First-principles data

SrCdSn (space group P-62m) / r²SCAN / magnetization M 0.0 μ_B/atom
BaSn3Te2S2 (space group Pm) / r²SCAN / magnetization M 0.0 μ_B/atom
AuSbSe (space group #29) / r2SCAN+D4 / magnetization M 0.0 μ_B/atom
LuScS₃ (space group #44) / r2SCAN+rVV10 / magnetization M 0.0 μ_B/atom
SrPt2Zn3 (space group P6/mmm) / r²SCAN / magnetization M 0.0 μ_B/atom
La2C2Cl (space group C2/c) / r²SCAN / magnetization M 0.0 μ_B/atom
NiCuSn₂ (space group #164) / r²SCAN / magnetization M 0.0 μ_B/atom
PbBiO2Br (space group P4mm) / r²SCAN / magnetization M 0.0 μ_B/atom
Ca₂Cu₂Cl (space group #194) / r2SCAN+rVV10 / magnetization M 0.0 μ_B/atom
SrMgGa₃ (space group #119) / r²SCAN / magnetization M 0.0 μ_B/atom
K₄RhPdC₄ (space group #164) / r2SCAN+rVV10 / magnetization M 0.1 μ_B/atom
YMgAl (space group #216) / GGA-PBEsol / magnetization M 0.0 μ_B/atom
Cr₂Ti₂CN₃ (space group #139) / r²SCAN / magnetization M 0.0 μ_B/atom
BaPtBr6 (space group F-43m) / r2SCAN+rVV10 / magnetization M 0.0 μ_B/atom
YbGa₆ (space group #125) / r²SCAN / magnetization M 0.0 μ_B/atom
Ba₂Pt₉B₆ (space group #191) / r²SCAN / magnetization M 0.0 μ_B/atom
La₄OsI₄ (space group #15) / r²SCAN / magnetization M 0.0 μ_B/atom
TiVB₂P (space group #156) / r²SCAN / magnetization M 0.0 μ_B/atom
BaSrO₂ (space group #194) / HSE / magnetization M 0.0 μ_B/atom
SrPtGa₆ (space group #123) / r2SCAN+rVV10 / magnetization M 0.0 μ_B/atom
NaAlBr₄ (sodium tetrabromoaluminate) (space group #19) / r2SCAN+rVV10 / magnetization M 0.0 μ_B/atom
LiBeAs (space group Pnma) / HSE / magnetization M 0.0 μ_B/atom
NaCaSb (space group Pnma) / r²SCAN / magnetization M 0.0 μ_B/atom
LiNi3O4 (space group C2/m) / r2SCAN+U / magnetization M 0.1 μ_B/atom